Computed values

NiNbAs2 in Pnma, r2SCAN structure, axes b < a < c by LAK + Boltzmann transport with a constant mean free path (remark: the same calculation in r2SCAN missed its lab check) → weak-field ordinary Hall coefficient at 295 K with the magnetic field along the a axis 6.33 ×10⁻¹⁰ m³/C, ordinary Hall coefficient R_0 at 295 K in a weak field parallel to b (negative for electron-like carriers) 2.75 ×10⁻¹⁰ m³/C, low-field ordinary Hall coefficient R_H at 295 K for B ∥ c -1.64 ×10⁻¹⁰ m³/C, direction-averaged initial slope dρ_H/dB of the ordinary Hall resistivity at 295 K (negative if electron-like) 2.48 ×10⁻¹⁰ m³/C
antifluorite Rh2As, r2SCAN structure by r2SCAN + Boltzmann transport with a constant relaxation time (remark: this method missed its lab check on Hall coefficients for a constant mean free path) → initial slope dρ_H/dB of the ordinary Hall resistivity at 295 K (negative if electron-like) 2.18 ×10⁻¹⁰ m³/C
Hg11K3 in Immm, r2SCAN structure, axes a < b < c by HSE06 + Boltzmann transport with a constant relaxation time (remark: the same calculation in r2SCAN missed its lab check on Hall coefficients for a constant mean free path; the mean Hall coefficient's sign depends on the scattering that is assumed) → weak-field ordinary Hall coefficient at 295 K with the magnetic field along the a axis -6.22 ×10⁻¹⁰ m³/C, ordinary Hall coefficient R_0 at 295 K in a weak field parallel to b (negative for electron-like carriers) 1.47 ×10⁻¹⁰ m³/C, low-field ordinary Hall coefficient R_H at 295 K for B ∥ c 0.636 ×10⁻¹⁰ m³/C, direction-averaged initial slope dρ_H/dB of the ordinary Hall resistivity at 295 K (negative if electron-like) -1.37 ×10⁻¹⁰ m³/C
Sn4RuLi in I4/mcm, r2SCAN structure by r2SCAN + Boltzmann transport with a constant mean free path (remark: this method missed its lab check; so anisotropic that a polycrystal's value can lie far from the mean) → weak-field ordinary Hall coefficient at 295 K with the magnetic field along the a axis 6.86 ×10⁻¹⁰ m³/C, low-field ordinary Hall coefficient R_H at 295 K for B ∥ c 16.0 ×10⁻¹⁰ m³/C, direction-averaged initial slope dρ_H/dB of the ordinary Hall resistivity at 295 K (negative if electron-like) 9.91 ×10⁻¹⁰ m³/C
InPd5P in P4/mmm, r2SCAN structure by r2SCAN + Boltzmann transport with a constant mean free path (remark: this method missed its lab check; a component's sign depends on the scattering that is assumed; the bands' parts of the mean Hall coefficient nearly cancel, so unequal scattering could change even its sign) → weak-field ordinary Hall coefficient at 295 K with the magnetic field along the a axis -2.52 ×10⁻¹⁰ m³/C, low-field ordinary Hall coefficient R_H at 295 K for B ∥ c 5.68 ×10⁻¹⁰ m³/C, direction-averaged initial slope dρ_H/dB of the ordinary Hall resistivity at 295 K (negative if electron-like) 0.218 ×10⁻¹⁰ m³/C
IrLiB in Fddd, r2SCAN structure, axes a < b < c by r2SCAN with spin–orbit coupling + Boltzmann transport with a constant relaxation time (remark: the same calculation in r2SCAN missed its lab check on Hall coefficients for a constant mean free path) → weak-field ordinary Hall coefficient at 295 K with the magnetic field along the a axis 37.3 ×10⁻¹⁰ m³/C, ordinary Hall coefficient R_0 at 295 K in a weak field parallel to b (negative for electron-like carriers) 19.6 ×10⁻¹⁰ m³/C, low-field ordinary Hall coefficient R_H at 295 K for B ∥ c -13.2 ×10⁻¹⁰ m³/C, direction-averaged initial slope dρ_H/dB of the ordinary Hall resistivity at 295 K (negative if electron-like) 14.6 ×10⁻¹⁰ m³/C
Ni3Bi2Se2 in C2/m, r2SCAN structure, axes c < b < a by PBEsol + Boltzmann transport with a constant relaxation time (remark: the same calculation in r2SCAN missed its lab check on Hall coefficients for a constant mean free path) → direction-averaged initial slope dρ_H/dB of the ordinary Hall resistivity at 295 K (negative if electron-like) 3.18 ×10⁻¹⁰ m³/C
Pd2BaAs2 in P4/mmm, r2SCAN structure by LAK + Boltzmann transport with a constant mean free path (remark: the same calculation in r2SCAN missed its lab check) → weak-field ordinary Hall coefficient at 295 K with the magnetic field along the a axis 2.11 ×10⁻¹⁰ m³/C, low-field ordinary Hall coefficient R_H at 295 K for B ∥ c -0.197 ×10⁻¹⁰ m³/C, direction-averaged initial slope dρ_H/dB of the ordinary Hall resistivity at 295 K (negative if electron-like) 1.34 ×10⁻¹⁰ m³/C
PtLa in Cmcm, r2SCAN structure, axes a < c < b by PBEsol + Boltzmann transport with a constant relaxation time (remark: the same calculation in r2SCAN missed its lab check on Hall coefficients for a constant mean free path) → weak-field ordinary Hall coefficient at 295 K with the magnetic field along the a axis -0.703 ×10⁻¹⁰ m³/C, ordinary Hall coefficient R_0 at 295 K in a weak field parallel to b (negative for electron-like carriers) -0.931 ×10⁻¹⁰ m³/C, low-field ordinary Hall coefficient R_H at 295 K for B ∥ c -0.395 ×10⁻¹⁰ m³/C, direction-averaged initial slope dρ_H/dB of the ordinary Hall resistivity at 295 K (negative if electron-like) -0.676 ×10⁻¹⁰ m³/C
LiPdH in P4/mmm, r2SCAN structure by LAK + Boltzmann transport with a constant mean free path (remark: the same calculation in r2SCAN missed its lab check; a component's sign depends on the scattering that is assumed) → weak-field ordinary Hall coefficient at 295 K with the magnetic field along the a axis -2.98 ×10⁻¹⁰ m³/C, low-field ordinary Hall coefficient R_H at 295 K for B ∥ c 3.33 ×10⁻¹⁰ m³/C, direction-averaged initial slope dρ_H/dB of the ordinary Hall resistivity at 295 K (negative if electron-like) -0.874 ×10⁻¹⁰ m³/C
Ni2BaP4 in I4/mmm, r2SCAN structure by r2SCAN with spin–orbit coupling + Boltzmann transport with a constant mean free path (remark: the same calculation in r2SCAN missed its lab check) → weak-field ordinary Hall coefficient at 295 K with the magnetic field along the a axis 5.00 ×10⁻¹⁰ m³/C, low-field ordinary Hall coefficient R_H at 295 K for B ∥ c 4.78 ×10⁻¹⁰ m³/C, direction-averaged initial slope dρ_H/dB of the ordinary Hall resistivity at 295 K (negative if electron-like) 4.93 ×10⁻¹⁰ m³/C
SnAgY in P63mc, r2SCAN structure by PBEsol + Boltzmann transport with a constant mean free path (remark: the same calculation in r2SCAN missed its lab check; the mean Hall coefficient's sign depends on the scattering that is assumed; so anisotropic that a polycrystal's value can lie far from the mean) → weak-field ordinary Hall coefficient at 295 K with the magnetic field along the a axis -26.4 ×10⁻¹⁰ m³/C, low-field ordinary Hall coefficient R_H at 295 K for B ∥ c 5.62 ×10⁻¹⁰ m³/C, direction-averaged initial slope dρ_H/dB of the ordinary Hall resistivity at 295 K (negative if electron-like) -15.7 ×10⁻¹⁰ m³/C
Nb4SrO6 in P4/mmm, r2SCAN structure by HSE06 + Boltzmann transport with a constant relaxation time (remark: the same calculation in r2SCAN missed its lab check on Hall coefficients for a constant mean free path; the mean Hall coefficient's sign depends on the scattering that is assumed; so anisotropic that a polycrystal's value can lie far from the mean; numerically unsure, as it hardly conducts in one direction) → weak-field ordinary Hall coefficient at 295 K with the magnetic field along the a axis -6.13 ×10⁻¹⁰ m³/C, low-field ordinary Hall coefficient R_H at 295 K for B ∥ c -3.25 ×10⁻¹⁰ m³/C, direction-averaged initial slope dρ_H/dB of the ordinary Hall resistivity at 295 K (negative if electron-like) -5.17 ×10⁻¹⁰ m³/C
PdZr2Sb3 in P-4m2, r2SCAN structure by HSE06 + Boltzmann transport with a constant mean free path (remark: the same calculation in r2SCAN missed its lab check; a component's sign depends on the scattering that is assumed; so anisotropic that a polycrystal's value can lie far from the mean) → weak-field ordinary Hall coefficient at 295 K with the magnetic field along the a axis 7.14 ×10⁻¹⁰ m³/C, low-field ordinary Hall coefficient R_H at 295 K for B ∥ c 0.509 ×10⁻¹⁰ m³/C, direction-averaged initial slope dρ_H/dB of the ordinary Hall resistivity at 295 K (negative if electron-like) 4.93 ×10⁻¹⁰ m³/C
TlMgY in P-62m, r2SCAN structure by LAK + Boltzmann transport with a constant mean free path (remark: the same calculation in r2SCAN missed its lab check; the mean Hall coefficient's sign depends on the scattering that is assumed; so anisotropic that a polycrystal's value can lie far from the mean) → weak-field ordinary Hall coefficient at 295 K with the magnetic field along the a axis -60.1 ×10⁻¹⁰ m³/C, low-field ordinary Hall coefficient R_H at 295 K for B ∥ c 92.8 ×10⁻¹⁰ m³/C, direction-averaged initial slope dρ_H/dB of the ordinary Hall resistivity at 295 K (negative if electron-like) -9.18 ×10⁻¹⁰ m³/C
MoZrGe in Pnma, r2SCAN structure, axes b < a < c by LAK + Boltzmann transport with a constant mean free path (remark: the same calculation in r2SCAN missed its lab check; a component's sign depends on the scattering that is assumed) → weak-field ordinary Hall coefficient at 295 K with the magnetic field along the a axis 2.35 ×10⁻¹⁰ m³/C, ordinary Hall coefficient R_0 at 295 K in a weak field parallel to b (negative for electron-like carriers) -2.10 ×10⁻¹⁰ m³/C, low-field ordinary Hall coefficient R_H at 295 K for B ∥ c 0.774 ×10⁻¹⁰ m³/C, direction-averaged initial slope dρ_H/dB of the ordinary Hall resistivity at 295 K (negative if electron-like) 0.344 ×10⁻¹⁰ m³/C